| formula | space group | system | functional | remark | result |
|---|---|---|---|---|---|
| h-BN | P63/mmc | interstitial H next to interstitial H, at the measured lattice, charge +1, spin 1/2, about Cs symmetry, nucleus: B with 3 N at 1.43 to 1.46 Å, 2.95 Å from the atom with the most spin, mean of 2 alike | r2SCAN on HSE06 geometries | this charge is never the stable one; in a test radical the isotropic part was over 25% off the all-electron value | ¹¹B isotropic HFCC -4.52 MHz; b(¹¹B) (A∥ = a + 2b) -0.87 MHz |
| wurtzite-type AlN with lithium substituted on 2.08% and titanium on 4.17% of the cation sites | - | fully relaxed, single Al45Ti2LiN48 SQS | hybrid DFT (HSE06) | not checked against measurements | a 3.118 angstrom; cell length c 4.966 angstrom |
| surface reaction AlClF2_ads → AlClF_ads + F_ads on IrAl(110), Al/Ir termination | - | - | harmonic transition-state theory on optB88-vdW//rev-vdW-DF2 | the same calculation in rev-vdW-DF2 missed its lab check on barriers | log10 k_fwd (s⁻¹) at 200 °C 5.4; log10 k_fwd (s⁻¹) at 300 °C 6.8; log10 k_fwd (s⁻¹) at 400 °C 7.7; log10 of the reverse reaction rate per site in s⁻¹ at unit coverages and 300 °C 11.6; log10 of the reactive sticking coefficient at 300 °C 0.0 |
| P at the coincidence interface of Mo(110) with N-terminated TiN(111) | - | one solute atom per 0.98 nm², matched at 14:13 surface cells, rotated by 0.8°, TiN strained by 0.2% and -2.7% | DFT-PBEsol | not checked against measurements; an idealized interface, with no sites tried inside the TiN | energy change on moving the solute from a substitutional site in bulk Mo to the most stable segregation site -0.46 eV |
| Ge DB backed by three Ge atoms near the Ge(001)/HfO2 interface | - | 0.7 Å into the Ge from interface 2, the lower (001) face of Ge against HfO2, total charge 0, reaction: Ge• + H2 → Ge-H + H | DFT (r2SCAN) | one path at one site in one model; the released atom ends up bonded, not free; an end point may not be fully relaxed; more than one step, with one saddle converged; the path dips below its end; not checked against measurements | reverse barrier 0.57 eV |
| N2H4 on Ir(111) with 7.8 preadsorbed F atoms per nm² | - | cell cross-section 1.03 nm^2 | rev-vdW-DF2 | this method missed its lab check on clean surfaces | binding energy to the surface (negative if bound) -3.78 eV; shift in adsorption energy vs. the clean surface (positive if weaker) -2.06 eV |
| the gas-phase reaction AlEt3(CO) → AlEt3 + CO | - | - | a collision-limit estimate on CCSD(T)//PBE0-D3(BJ) | not checked against measurements; at the collision or kT/h limit | log₁₀ of the upper-bound high-pressure-limit rate coefficient in s⁻¹ at 200 °C 13.0 |
| reaction intermediate of CuCl + SiH2Cl2 → Cu(SiH2Cl)Cl2 (oxidative addition, gas phase) | - | singlet state, off-pathway, with both old and new bonds present | r2SCAN-D4//ωB97X-D3(BJ) | not checked against measurements | enthalpy change from the free reactants at 298 K -107.9 kJ mol⁻¹ |
| In-Ga-Zn oxide (amorphous, 3:1:2 metal atomic ratio) | - | O atom (bonded to 3 In; 3.99 Å from the defect) at an O vacancy (charge 0; the missing O was bonded to 2 In, 1 Ga and 1 Zn; nearest metals Ga at 1.5 Å, In at 1.9 Å, Zn at 2.0 Å, In at 2.6 Å and Ga at 3.0 Å) | DFT (r2SCAN) | such values missed their lab check; a learned potential made the glass | ¹⁷O quadrupolar coupling constant C_Q 4.68 MHz; asymmetry parameter η of the electric field gradient tensor 0.38 |
| electron-impact ion-pair formation of S⁺ and F⁻ from gas-phase SF | - | - | r2SCAN-D4//ωB97X-D3(BJ) | not checked against measurements | 0 K thermochemical threshold energy 10.80 eV |
| wurtzite GaN | - | Al–N complex (Al_Ga–N_i), charge +2, spin 1/2, about C1 symmetry, nucleus: N with 1 N at 1.18 Å and 2 Ga at 2.06 to 2.12 Å, 1.18 Å from the atom with the most spin | hybrid DFT (HSE06) | - | ¹⁴N A-tensor eigenvalue of smallest magnitude -12.8 MHz; nitrogen-14 hyperfine interaction tensor eigenvalue with the middle absolute value -16.0 MHz; A(¹⁴N) principal value (largest in magnitude) 36.3 MHz; core-polarization correction to the ¹⁴N Fermi-contact hyperfine coupling -14.8 MHz |
| the gas-phase ion-pair formation e⁻ + Si(O)HMe → SiHMe⁺ + O⁻ + e⁻ | - | - | CCSD(T)//ωB97X-D3(BJ) | not checked against measurements | 0 K thermochemical threshold energy 13.42 eV |
| gaseous Cu(hfac)(vtms) | - | hfac: hexafluoroacetylacetonate, vtms: vinyltrimethylsilane, SiC5H12 | PBE0-D3(BJ) | - | magnitude of the electric dipole moment, μ 3.47 D; highest occupied molecular orbital energy -7.38 eV; calculated ΔE_HOMO-LUMO 4.94 eV; zero-point energy 584.6 kJ mol⁻¹; standard molar entropy S°_m(298 K) 683 J/(mol K) |
| F-substituted α-quartz SiO2(0001) (3.5 O nm⁻² removed from the clean siloxane surface, 2 F added per O removed) | - | removal of one surface atom as SiF4(g), 1.44 nm^2 surface supercell | HSE06//r2SCAN+rVV10 | not checked against measurements; a rebuilt layer, which a real surface needn't reach; an upper bound | removal energy at the easiest site found, with any ligands taken from the surface 7.20 eV |
| monoclinic HfO2 | P21/c | interstitial Li | hybrid DFT (HSE06) | a lower state may be missing; the carriers may be the host's own; a further charge may be stable; this method missed its lab check | maximum stable charge state 1 e; minimum stable charge state 0.00 e |
| isolated neutral F–Te atom pair | - | spin treatment: unrestricted, state: lowest found | scalar-relativistic r2SCAN | - | twice the total spin projection (2S_z) at 1.8 Å 1 |